Simulation summary

Y substituting for Hf paired with an O vacancy at the 180° domain wall on (010) in polar orthorhombic (Pca2₁) Hf0.5Zr0.5O2, cation layers stacked alternately along c, same tetragonal pattern and aligned polar layers across the wall, defect (q = +1) on nonpolar parent sites (0, 0, 0) and (0.25, -0.25, -0.25), O site of coordination number 3, one defect for every 53 Å² of wall | r2SCAN on r2SCAN+rVV10 geometries (remark: not checked against measurements; uncorrected for its images' field, which can attract the wall; the defect changes its form as the wall passes) | defect energy offset between the two domains, magnitude: 0.076 eV
Al in place of Zr paired with a vacancy of O at the 180° domain wall on (010) in polar orthorhombic (Pca21) ZrO2, with the tetragonal pattern kept and the polar layers in register, charge +1, defect at (0, 0, 0) and (-0.25, -0.25, 0.25) of the non-polar parent's cell, 3-fold O site, one defect per 54 Å² of wall | LDA on r2SCAN+rVV10 geometries (remark: not checked against measurements; uncorrected for its images' field, which can attract the wall) | defect energy offset between the two domains, magnitude: 0.110 eV
vacancy on the O sublattice at the 180° ferroelectric domain wall on (010) in polar orthorhombic (Pca2₁) HfO2, with the tetragonal pattern kept and the polar layers in register, at -1% biaxial strain across the polar axis, charge +2, defect at (0.25, 0.25, 0.25) of the non-polar parent's cell, 4-fold O site, one defect per 53 Å² of wall | r2SCAN on r2SCAN+rVV10 geometries (remark: not checked against measurements; uncorrected for its images' field, which can attract the wall) | defect energy offset between the two domains, magnitude: 0.000 eV
180° domain wall on (100) in ferroelectric orthorhombic Pca2_1 HfO2 with Al substituted for Hf at the wall, defect of charge -1 at (0, 0, 0) in paraelectric parent coordinates, one per 51 Å² of wall, tetragonal pattern unreversed, polar layers unshifted | PBEsol on r2SCAN+rVV10 geometries (remark: not checked against measurements; uncorrected for its images' field, which can attract the wall) | defect energy offset between the two domains, magnitude: 0.008 eV
La substituting for Hf paired with an O vacancy at the 180° domain wall on (010) in polar orthorhombic (Pca2₁) HfO2, Pbca-like DW, reversed tetragonal mode, in-register polar layers, q = +1, pair at nonpolar parent positions (0, 0, 0) and (-0.25, -0.25, -0.25), O site (CN = 3), ADW = 53 Å² per pair | PBEsol on r2SCAN+rVV10 geometries (remark: not checked against measurements; the defect changes its form as the wall passes; uncorrected for its images' field, which can attract the wall) | defect energy offset between the two domains, magnitude: 1.148 eV
Al_Hf defect at the head-to-tail 90° (011) domain wall in Pca21 Hf0.5Zr0.5O2, a twin that exchanges b and c, by the operation (a,c,b), cations ordered in planes that alternate along a, charge -1, defect at (0, 0, 0) of the non-polar parent's cell, one defect per 75 Å² of wall | r2SCAN on r2SCAN+rVV10 geometries (remark: not checked against measurements; the periodic cell distorts the wall's potential step; uncorrected for its images' field, which can attract the wall) | defect energy offset between the two domains, magnitude: 0.001 eV
Y_Hf–V_O at the head-to-tail 90° (011) DW in o-HfO2 (Pca21), a twin that exchanges b and c, by the operation (a,c,b), charge +1, defect at (0.5, 0, 0.5) and (0.25, -0.25, 0.75) of the non-polar parent's cell, 3-fold O site, one defect per 74 Å² of wall | PBEsol on r2SCAN+rVV10 geometries (remark: not checked against measurements; the periodic cell distorts the wall's potential step; uncorrected for its images' field, which can attract the wall) | defect energy offset between the two domains, magnitude: 0.097 eV
Y substituting for Zr paired with an O vacancy at the 180° domain wall on (010) in polar orthorhombic (Pca2₁) ZrO2, tetragonal mode unflipped at the wall, zero polar-layer shift, total defect charge +1, sites (0, 0, 0) and (0.25, -0.25, 0.25) of the nonpolar prototype cell, 3-fold O site, areal pair density 1/(54 Å²) | LDA on r2SCAN+rVV10 geometries (remark: not checked against measurements; the defect's form is only metastable; uncorrected for its images' field, which can attract the wall) | defect energy offset between the two domains, magnitude: 0.091 eV
180° domain wall on (100) in ferroelectric orthorhombic Pca2_1 Hf0.5Zr0.5O2 with N substituted for O at the wall, with the tetragonal pattern reversed and the polar layers in register, cations ordered in planes that alternate along c, charge -1, defect at (0.25, 0.75, 0.25) of the non-polar parent's cell, 3-fold O site, one defect per 51 Å² of wall | LDA on r2SCAN+rVV10 geometries (remark: not checked against measurements; uncorrected for its images' field, which can attract the wall) | defect energy offset between the two domains, magnitude: 0.003 eV
vacancy on the O sublattice at the 180° ferroelectric domain wall on (100) in polar orthorhombic (Pca2₁) Hf0.5Zr0.5O2, with the tetragonal pattern reversed and the polar layers in register, cations ordered in planes that alternate along c, charge +1, defect at (0.25, 0.75, 0.25) of the non-polar parent's cell, 3-fold O site, one defect per 51 Å² of wall | LDA on r2SCAN+rVV10 geometries (remark: not checked against measurements; uncorrected for its images' field, which can attract the wall) | defect energy offset between the two domains, magnitude: 0.004 eV
Gd_Hf defect at the head-to-tail 90° (011) domain wall in Pca21 HfO2, b↔c twin, operation (a,c,b), charge state -1, defect at (0.5, 0.5, 0) in the nonpolar parent cell, one defect per 74 Å² of domain wall | r2SCAN+rVV10 (remark: not checked against measurements; the two domains differ here, though by symmetry they shouldn't; the periodic cell distorts the wall's potential step; uncorrected for its images' field, which can attract the wall) | defect energy offset between the two domains, magnitude: 0.032 eV
La in place of Zr paired with a vacancy of O at the 180° domain wall on (100) in polar orthorhombic (Pca21) ZrO2, with the tetragonal pattern reversed and the polar layers in register, charge +1, defect at (0, 0, 0) and (0.25, -0.25, -0.25) of the non-polar parent's cell, 3-fold O site, one defect per 51 Å² of wall | LDA on r2SCAN+rVV10 geometries (remark: not checked against measurements; uncorrected for its images' field, which can attract the wall) | defect energy offset between the two domains, magnitude: 0.098 eV
180° domain wall on (100) in ferroelectric orthorhombic Pca2_1 HfO2 with Si substituted for Hf at the wall, defect of charge 0 at (0.5, 0, 0.5) in paraelectric parent coordinates, one per 51 Å² of wall, tetragonal pattern unreversed, polar layers unshifted | PBEsol on r2SCAN+rVV10 geometries (remark: not checked against measurements) | defect energy offset between the two domains, magnitude: 0.002 eV
Si_Hf defect at the head-to-tail 90° (011) domain wall in Pca21 Hf0.5Zr0.5O2, a twin that exchanges b and c, by the operation (a,c,b), cations ordered in planes that alternate along a, charge 0, defect at (0, 0, 0) of the non-polar parent's cell, one defect per 75 Å² of wall | HSE06 on r2SCAN+rVV10 geometries (remark: not checked against measurements) | defect energy offset between the two domains, magnitude: 0.002 eV
N_O defect at the head-to-tail 90° (011) domain wall in Pca21 HfO2, a twin that exchanges b and c, by the operation (a,c,b), charge -1, defect at (0.25, 0.75, 0.25) of the non-polar parent's cell, O site 3-fold in one domain and 4-fold in the other, one defect per 74 Å² of wall | HSE06 on r2SCAN+rVV10 geometries (remark: not checked against measurements; the periodic cell distorts the wall's potential step; uncorrected for its images' field, which can attract the wall) | defect energy offset between the two domains, magnitude: 0.384 eV